{"compound": "c-diindium trioxide", "system": "magnesium–gallium defect pair (Mg_{In}–Ga_{In}), charge 0, spin 1/2, on the In site with 6 O at a mean 2.18 Å and the In site with 6 O at a mean 2.19 Å, about C1 symmetry, nucleus: O with 1 Ga at 2.15 Å, 1 Mg at 2.15 Å and 1 In at 2.33 Å, with the most spin", "method": "r2SCAN on HSE06 geometries", "remark": "a lower, rearranged state exists", "eQV_zz/h at the ¹⁷O nucleus [MHz]": -11.2, "Voronoi atomic spin population ρ [electrons]": 0.676}
{"compound": "CoH(PF3)4(ads) on CoSi2(111) (Si-term., 4.0 CH3/nm² preadsorbed)", "system": "1.49 nm² cell", "method": "r2SCAN+rVV10//rev-vdW-DF2", "remark": "the same calculation in rev-vdW-DF2 missed its lab check on clean surfaces", "binding energy to the surface (negative if bound) [eV]": -0.44, "change in adsorption energy relative to the clean surface (positive = weaker binding) [eV]": 0.17}
{"compound": "a-In–Ga–Zn–O with cation ratio In:Ga:Zn = 2:1:3", "system": "Zn atom (bonded to 4 O; 3.68 Å from the defect) at an O vacancy (charge 0; the missing O was bonded to 3 In and 1 Zn; nearest metals In at 2.2 Å, In at 2.3 Å, Zn at 2.4 Å, Zn at 3.2 Å and Zn at 3.2 Å)", "method": "DFT (r2SCAN)", "remark": "such values missed their lab check; a learned potential made the glass; it may ionize in a larger cell; includes a lasting rearrangement of the glass", "C_Q(⁶⁷Zn) [MHz]": -19.9, "EFG asymmetry parameter η": 0.06}
{"compound": "a-In–Ga–Zn–O with cation ratio In:Ga:Zn = 1:2:1", "system": "Ga atom (bonded to 4 O; 3.28 Å from the defect) at interstitial H (charge -1; as a hydroxyl; nearest metals In at 2.7 Å, In at 2.9 Å, Ga at 3.1 Å, Ga at 3.2 Å and In at 3.2 Å)", "method": "DFT (r2SCAN)", "remark": "not checked against measurements; a learned potential made the glass; metals trap two of the electrons, and in HSE06 such forms are almost never as stable as charge +1; includes a lasting rearrangement of the glass; without the cell's charged background, about 0.2 eV higher per unit of positive charge; with the core hole its sign may differ", "ΔE_B(Ga 1s, initial state) with respect to the pristine-film Ga average [eV]": 0.14, "initial-state ΔBE(Ga 1s) vs. the same atom without the defect [eV]": -0.14}
{"compound": "Co at the coincidence interface of Mo(110) with Si-terminated 3C-SiC(111)", "system": "one solute atom per 0.84 nm², matched at 6:5 surface cells, rotated by 19.5°, SiC strained by 2.3% and 0.2%", "method": "DFT (r2SCAN)", "remark": "this method missed its lab check; an idealized interface, with no sites tried inside the SiC", "Rice-Wang strengthening energy per solute atom (positive = strengthening, negative = embrittling), solute remaining on the Mo surface [eV]": -0.37, "change in work of separation per area for cleavage that leaves the solute on molybdenum [J/m2]": -0.07}
{"compound": "single C atom inserted into amorphous Al60Ti40", "system": "in one cell, at the most stable site, with nearby atoms Ti 2.03, Ti 2.04, Al 2.07, Ti 2.12, Ti 2.18, Ti 2.18 Å away, without zero-point energy", "method": "RPBE on rescaled r2SCAN geometries", "remark": "not checked against measurements; a learned potential made the glass", "heat of solution per atom at the most favorable site, relative to diamond [eV]": -1.05}
{"compound": "Sn(NMe2)4 adsorbed on bare rutile TiO2(110)", "system": "coverage 0.87 per nm², intact", "method": "r2SCAN+rVV10", "remark": "at best metastable, as a reacted form is lower in r2SCAN+rVV10", "E_def(surface) [eV]": 0.95, "energy cost of distorting the adsorbate from its free geometry to its adsorbed geometry [eV]": 1.08, "interaction energy of the strained adsorbate and surface in the distortion/interaction analysis [eV]": -4.14, "non-local van der Waals contribution to the adsorption energy [eV]": -1.06}
{"compound": "reaction HfH(cyclo[CCHCHCHCH])(NH)Cl* → HfH(NH)Cl* + cyclo[CCHCHCHCH]* on Hf/N-terminated HfN(100)", "method": "rev-vdW-DF2", "remark": "this method puts whole depositions too far uphill", "ΔE_rxn (species adsorbed separately) [eV]": 1.03}
{"compound": "O vacancy near the interface of SiO2 on the (0001) and (000-1) faces of 4H-SiC", "system": "5.2 Å into the amorphous SiO2 from interface 1, the Si face, (0001), of 4H-SiC against SiO2, total charge 0, reaction: Si-Si + a free H atom → Si• + H-Si, or a bridge of H", "method": "HISS + transition-state theory with a kT/h prefactor", "remark": "one path at one site in one model; more than one step, with one saddle converged; not checked against measurements", "base-10 logarithm of the reverse rate constant (s⁻¹) including zero-point energy at 125 °C": -12.6, "base-10 logarithm of the reverse rate constant (s⁻¹) including zero-point energy at 400 °C": -2.0}
{"compound": "boron diffusion from below toward the Ru(10-10) surface", "system": "1.4 B atoms/nm², from its most stable site 2.15 to 4.3 Å deep to that up to 2.15 Å deep", "method": "r2SCAN+rVV10 + harmonic transition-state theory on rescaled rev-vdW-DF2 geometries and vibrations", "remark": "not checked against measurements", "lg(k/s⁻¹) at 200 °C": -7.8, "lg(k/s⁻¹) at 300 °C": -4.1, "lg(k/s⁻¹) at 400 °C": -1.6}
{"compound": "a-In–Ga–Zn–O with cation ratio In:Ga:Zn = 1:1:2", "system": "Zn atom (bonded to 4 O; 2.62 Å from the defect) at interstitial H (charge -1; as H on metal; nearest metals Zn at 1.6 Å, Zn at 1.9 Å, Ga at 2.5 Å, Zn at 2.6 Å and Ga at 3.0 Å)", "method": "DFT (r2SCAN)", "remark": "not checked against measurements; a learned potential made the glass; usually not the lowest form at this charge; without the cell's charged background, about 0.2 eV higher per unit of positive charge; with the core hole its sign may differ", "ΔE_B(Zn 1s, initial state) with respect to the pristine-film Zn average [eV]": -0.36, "initial-state ΔBE(Zn 1s) vs. the same atom without the defect [eV]": 0.05}
{"compound": "hydrogen-terminated germanium (111) with one Ge-H bond per top-layer atom", "system": "etch step (*Ge)GeF3 + HF(g) + NH3(g) → *GeH + GeF4(g) + NH3(g) (HF breaking the last Ge-Ge back bond, with NH3 as the proton's relay; once the site has reacted with 2 HF), 1.25 nm² cell", "method": "RPBE//r2SCAN+rVV10", "remark": "not checked against measurements; may include the relief of strain in an etched pit", "ΣE(isolated products) − ΣE(isolated reactants) [eV]": -0.24, "energy change on forming the adsorbed products from the separated reactants [eV]": 0.22, "E_des (both gaseous products together) [eV]": -0.46}
{"compound": "amorphous Ga-Zn oxide (Ga:Zn = 2:1)", "system": "Ga atom (bonded to 4 O; 3.48 Å from the defect) at an O vacancy (charge +2; the missing O was bonded to 2 Ga and 2 Zn; nearest metals Ga at 2.1 Å, Zn at 2.2 Å, Ga at 2.4 Å, Ga at 3.5 Å and Zn at 3.5 Å)", "method": "DFT (r2SCAN)", "remark": "such values missed their lab check; a learned potential made the glass; includes a lasting rearrangement of the glass", "⁷¹Ga quadrupolar coupling constant C_Q [MHz]": 13.5, "EFG asymmetry parameter η": 0.72}
{"compound": "shorted parallel-plate capacitor made of (0001)-oriented WZ ZnO and (111)-oriented, carbon-terminated TaC electrodes", "system": "8 cation planes thick, rock-salt TaC strained to fit the film, abrupt single-domain model, planes counted from the interface that the polarization points away from", "method": "r2SCAN+rVV10", "remark": "not checked against measurements", "Fermi-level density of states of cation layer 7 [per eV per cation]": 0.0019, "Fermi-level density of states of cation layer 8 [per eV per cation]": 0.015}
{"compound": "reaction CO* → C* + O* on Si-terminated NbSi2(10-12) precovered with 11.7 O per nm²", "system": "1.53 nm² cell", "method": "r2SCAN+rVV10//rev-vdW-DF2", "remark": "not checked against measurements; the surface itself rearranges; the layer rearranges into a higher form than its reference, and a lower one may exist; the layer has a lower arrangement that the search missed; may include a further rebuilding of the surface", "ΔE_rxn (species adsorbed separately) [eV]": -1.15}
{"compound": "the aqueous cleavage of the Hf-O bond of HfF3-OHf(OH)3 (a cluster model of HfO2) by F⁻", "system": "3 further explicit waters, etchant at 1 mol/L, a path on which the metal first binds the new group", "method": "LC-ωPBE-D3(BJ)/SMD//B3LYP-D4", "remark": "this method missed its lab check; the change with temperature is unreliable; the metal has fewer neighbors than in many solids, so may react far more easily than its film; the metal may hold too few waters; ωB97M-V's barriers on metals are below measured ones; forms with a further bridge, which can be much lower, were left out", "log10(k_Eyring/s⁻¹) per bond at 80 °C with 1 mol/L etchant": 2.1}
{"compound": "beta-Ga2O3", "space_group": "C2/m", "system": "F on O's site next to Mg on Ga's site, charge +1, spin 1/2, on the O site with 3 Ga at a mean 1.91 Å and the Ga site with 6 O at a mean 2.00 Å, about C1 symmetry, nucleus: O with 3 Ga at 1.84 to 1.97 Å, 3.04 Å from the atom with the most spin", "method": "r2SCAN on HSE06 geometries", "remark": "in a test radical the isotropic part was over 25% off the all-electron value", "¹⁷O A_iso [MHz]": -6.83, "electron–nuclear dipolar coupling constant T for ¹⁷O (A∥ = A_iso + 2T) [MHz]": -7.10}
{"compound": "H3PO4-induced splitting of Si(OH)F2-OSiH3 (SiO2 model cluster) at its Si–O bond under aqueous conditions", "system": "6 further explicit waters, etchant at 1 mol/L, associative path", "method": "ωB97M-V/SMD//B3LYP-D4", "remark": "this method missed its lab check", "ΔG of the reactant complex vs. separated reactants (25 °C) [kJ mol⁻¹]": 15.8, "activation free energy from the separated reactants to the first transition state (Si–O bond formation) at 25 °C [kJ mol⁻¹]": 26.6, "ΔG of the first intermediate (adduct) vs. separated reactants at 25 °C [kJ mol⁻¹]": 22.5, "ΔG(IM2) relative to isolated reactants (adduct, T = 25 °C) [kJ mol⁻¹]": 57.3, "relative free energy of the product complex (PC) at 25 °C, with the sum of the isolated reactants set to zero [kJ mol⁻¹]": 36.5}
{"compound": "[TiCl(OH)3(H2O)2]− in water", "system": "distorted octahedral, doublet", "method": "B3LYP-D4/C-PCM with no outer waters", "r(Ti–Cl) [angstrom]": 2.474, "shortest Ti–OH bond length [angstrom]": 1.914, "greatest titanium–oxygen distance to coordinated OH⁻ [angstrom]": 1.990, "r_min(Ti–O_water) [angstrom]": 2.265, "longest Ti–water bond distance [angstrom]": 2.593}
{"compound": "α-cristobalite SiO2(101) with a single-silanol density of 4.9 nm⁻²", "system": "band of the umbrella of CH3 bonded to C (mixed with the wag of CH2 bonded to C and N; 2 modes per cell) at the reacting site after the step O-H* + SiMe3(NEt2) → O-SiMe2(NEt2)* + CH4, 1.6 nm² cell", "method": "r2SCAN+rVV10", "remark": "the product may have lower forms", "contribution of the assigned motion to the band [%]": 76}
{"compound": "cubic aluminium antimonide", "system": "lanthanum replacing aluminum (La_{Al}), neutral, La relaxed off the site, like an interstitial beside a vacancy, 1e20 defects/cm³", "method": "PBEsol (partly with r2SCAN force constants) + T-matrix and Boltzmann transport", "remark": "the same calculation in r2SCAN missed its lab check", "lattice contribution to the thermal conductivity at 200 K [W/m·K]": 16.1, "lattice contribution to the thermal conductivity at 400 K [W/m·K]": 9.92, "lattice contribution to the thermal conductivity at 600 K [W/m·K]": 7.40}
{"compound": "NiAl(110)/O-terminated α-quartz SiO2(0001) coincidence interface with Mg substituted on Ni sites", "system": "one solute atom per 1.74 nm², matched at 15:8 surface cells, rotated by 30°, SiO2 strained by 2.9% and 0.8%", "method": "DFT (r2SCAN)", "remark": "not checked against measurements; an idealized interface, with no sites tried inside the SiO2; the partner has distorted; the conductor would break within itself first; the fracture surfaces are metastable; the bare oxygen-rich face may have a lower form", "surface segregation energy of a substitutional solute from bulk NiAl onto the NiAl fracture surface (< 0 when bound) [eV]": -3.35}
{"compound": "adsorbed COOH on θ-CuAl2(101) with mixed Al/Cu termination", "method": "optB88-vdW//rev-vdW-DF2", "remark": "the same calculation in rev-vdW-DF2 missed its lab check", "formation energy w.r.t. H2O(g) + CH4(g) + H2(g) [eV]": 1.21}
{"compound": "hexagonal 2H-MoTe2 (P63/mmc) with Mo sites 3.12% occupied by V (4.1×10²⁰ dopants/cm³)", "system": "bulk layered crystal, periodic array of neutral dopants, at the undoped r2SCAN+rVV10 lattice, no spin-orbit coupling", "method": "LAK on r2SCAN+rVV10 geometries", "remark": "the same calculation in HSE06 missed its lab check", "calculated change in E_g with doping (host-like valence edge to host-like conduction edge) [eV]": -0.034}